First-principles data

At the HSE06 level, a substitutional magnesium impurity at the scandium site (next to 9 Ag and 1 Au) in Sc2AuAg3 (space group P4mm) (1 in every 8 substituted) shows an energy of substitution of 0.78 eV.